vdW-DF-cx run on (001)-oriented Cu2OTi3 surface (#213), 10.0 Å thick film finished: work function = 3.45 eV
r²SCAN run on (100)-oriented NiYZn3 surface (#11), 12.1 Å thick film finished: work function = 3.44 eV
r²SCAN run on (010)-oriented C4Mo2TiZr surface (#12), 6.2 Å thick film finished: work function = 3.78 eV
HSE06 run on YPt5Al2 (I4/mmm), (100) surface, 10.2 Å film finished: work function = 4.54 eV